{"formula": "brookite TiO2", "sg": "Pbca", "xc": "DFT-r2SCAN", "direction-averaged hole mass mh (harmonic mean) [m₀]": 1.500, "expt.": "TiO2 (anatase, I41/amd): hole mass = 0.8 m_e"}
{"formula": "Na2ZnSnSe4", "sg": "I-42m", "xc": "DFT-HSE06", "atomic volume [A^3/atom]": 24.5}
{"formula": "Pt2Al", "sg": "Pmma", "case": "+1.5% biaxial strain in the (001) plane", "xc": "DFT-r2SCAN", "atomic volume [A^3/atom]": 14.9}
{"formula": "C10H10O4Se2", "sg": "P-1", "xc": "TPSSh", "theoretical bandgap [eV]": 3.65}
{"formula": "WReSeS3", "case": "nanosheet", "xc": "TASK", "density of electronic states g(E) within roughly 0.2 eV on either side of the Fermi level [states/eV per atom]": 0.488}
{"formula": "B20 chromium monogermanide", "sg": "P2_13", "case": "-3% biaxial strain in the (001) plane, other dimensions held", "xc": "MACE-MPA-0 (machine-learned potential)", "strain energy Es [meV/atom]": 29.48, "average in-plane stress (tensile positive) [GPa]": -12.52}
{"formula": "SrMg2Co4Si4", "sg": "I-42m", "case": "at 5 GPa", "xc": "DFT-PBEsol", "theoretical bandgap [eV]": 0.00}
{"formula": "Ca2TiSnPN3", "sg": "Pm", "case": "-1.2% biaxial strain in the (001) plane", "xc": "DFT-HSE06", "atomic volume [A^3/atom]": 14.6}
{"formula": "Re3Ir", "sg": "Pm-3m", "case": "+1% biaxial strain in the (001) plane", "xc": "SCAN", "density of electronic states g(E) within roughly 0.2 eV on either side of the Fermi level [states/eV per atom]": 0.670, "mean Fermi velocity ⟨vF⟩ [10⁵ m/s]": 6.049, "strain energy Es [meV/atom]": 4.673, "average in-plane stress (tensile positive) [GPa]": 5.658}
{"formula": "Ag4Al3GaTe8", "sg": "Cm", "xc": "DFT-PBEsol", "density of electronic states g(E) within roughly 0.4 eV on either side of the Fermi level [states/eV per atom]": 0.102}
{"formula": "Co2PbF10", "sg": "C2", "xc": "PBE+U", "formation enthalpy [eV per atom]": -2.16}
{"formula": "CsCdCl2Br", "sg": "P4/mmm", "xc": "DFT-PBEsol", "K0 [GPa]": 34}
{"formula": "MgMnTeO6", "sg": "P312", "xc": "DFT-PBEsol", "remark": "not the ground state", "ν (Hill average)": 0.269, "polycrystalline longitudinal sound velocity [km/s]": 6.596, "transverse acoustic velocity vT in polycrystalline form [km/s]": 3.708, "θD from elastic constants [K]": 556.1}
{"formula": "In2Al3As3Sb2", "sg": "Imm2", "xc": "DFT-r2SCAN", "direction-averaged hole mass mh (harmonic mean) [m₀]": 0.172}
{"formula": "double perovskite Sr2AlTaO6", "sg": "Fm-3m", "xc": "TASK", "lowest photon energy hν with α ≥ 10 μm⁻¹ [eV]": 5.441, "optical reflectance for 589 nm light [%]": 10.44, "real refractive index (589 nm)": 1.955, "extinction coefficient κ (λ = 589 nm)": 0.000, "real refractive index (193 nm)": 2.019, "extinction coefficient κ (λ = 193 nm)": 1.474}
{"formula": "SnNi5", "sg": "P-62m", "xc": "DFT-r2SCAN", "density of electronic states g(E) within roughly 0.2 eV on either side of the Fermi level [states/eV per atom]": 1.170, "DOS spin polarization near EF [%]": -55.66, "largest on-site spin moment [μ_B]": 0.495}
{"formula": "K2AlGaSe4", "sg": "P1", "xc": "DFT-HSE06", "mass density [g/cm^3]": 3.278, "mean nearest-neighbor separation [Å]": 2.639, "a [Å]": 7.741, "cell length b [Å]": 7.743, "cell parameter along the c axis [Å]": 12.79}
{"formula": "Ti3S3SeTe2", "sg": "Cm", "xc": "r²SCAN+D3(BJ)", "formation enthalpy [eV per atom]": -1.15}
{"formula": "Na2UF8", "sg": "I4/mmm", "case": "+3.6% biaxial strain in the (001) plane, other dimensions held", "xc": "DFT-HSE06", "theoretical minimum direct band gap [eV]": 4.884, "strain energy Es [meV/atom]": 4.647, "average in-plane stress (tensile positive) [GPa]": 1.230}
{"formula": "Pd2NiSi4", "sg": "C2/m", "case": "-0.8% uniaxial strain along [100]", "xc": "PBEsol+DMFT", "long-time d-shell moment in the paramagnet (maximum over sites) [μ_B]": 0.016, "largest unscreened (instantaneous) d-shell local moment [μ_B]": 0.971, "QP mass enhancement": 1.040}
{"formula": "KZn4As3", "sg": "P4/mmm", "xc": "optPBE-vdW", "atomic volume [A^3/atom]": 22.8}
{"formula": "InSnO3", "sg": "P-31m", "xc": "DFT-r2SCAN", "theoretical minimum direct band gap [eV]": 1.690}
{"formula": "IrPt2CoAl4", "sg": "Cmmm", "xc": "DFT-HSE06", "remark": "doubtful: it includes the strain energy of another functional's geometry", "formation enthalpy [eV per atom]": -0.95}
{"formula": "Zr3Bi2Sb", "sg": "Cmcm", "xc": "DFT-r2SCAN", "K0 [GPa]": 93}